First-principles data

According to r²SCAN, In2O(PO4) (space group P-1) has an electron density of states mass of 0.93 m_e, an effective density of conduction states at 300 K of 2.3e+19 per cm³, a distance to the next conduction band of 2.27 eV, a hole mass of 3.6 m_e, a hole density of states mass of 5.6 m_e and an effective density of valence states at 300 K of 3.3e+20 per cm³.
According to r²SCAN+rVV10, ErTmH2I4 (space group P-6m2) has an electron density of states mass of 3.4 m_e, an effective density of conduction states at 300 K of 1.6e+20 per cm³, a distance to the next conduction band of 0.43 eV, a hole mass of 1.0 m_e, a hole density of states mass of 1.8 m_e and an effective density of valence states at 300 K of 6.2e+19 per cm³.
At the r²SCAN level, SrMgZn2O4 (space group I-42m) shows an electron density of states mass of 0.28 m_e, an effective density of conduction states at 300 K of 3.8e+18 per cm³, a distance to the next conduction band of 3.57 eV, a hole mass of 2.3 m_e, a hole density of states mass of 6.2 m_e and an effective density of valence states at 300 K of 3.9e+20 per cm³.
According to r²SCAN+rVV10, Na3Er3ThTe8 (space group R-3m) has an electron density of states mass of 1.4 m_e, an effective density of conduction states at 300 K of 4.1e+19 per cm³, a distance to the next conduction band of 0.00 eV, a hole mass of 0.64 m_e, a hole density of states mass of 1.4 m_e and an effective density of valence states at 300 K of 4e+19 per cm³.
At the r²SCAN level, Na2BiCuF8 (space group P-1) shows an electron density of states mass of 9.9 m_e, an effective density of conduction states at 300 K of 7.9e+20 per cm³, a distance to the next conduction band of 3.75 eV, a hole mass of 2.9 m_e, a hole density of states mass of 4.6 m_e and an effective density of valence states at 300 K of 2.4e+20 per cm³.
According to r²SCAN, HfNiGe (space group F-43m) has an electron density of states mass of 2.0 m_e, an effective density of conduction states at 300 K of 7.1e+19 per cm³, a distance to the next conduction band of 1.89 eV, a hole mass of 0.70 m_e, a hole density of states mass of 2.9 m_e and an effective density of valence states at 300 K of 1.2e+20 per cm³.
At the r²SCAN level, Rb3BiNp2O9 (space group P-3m1) shows an electron density of states mass of 9.7 m_e, an effective density of conduction states at 300 K of 7.6e+20 per cm³, a distance to the next conduction band of its spin of 0.00 eV, a hole mass of 1.9 m_e, a hole density of states mass of 1.8 m_e and an effective density of valence states at 300 K of 5.8e+19 per cm³.
According to r²SCAN+rVV10, Mg4Te3Se (space group R3m) has an electron density of states mass of 0.23 m_e, an effective density of conduction states at 300 K of 2.9e+18 per cm³, a distance to the next conduction band of 1.24 eV, a hole mass of 1.3 m_e, a hole density of states mass of 2.7 m_e and an effective density of valence states at 300 K of 1.1e+20 per cm³.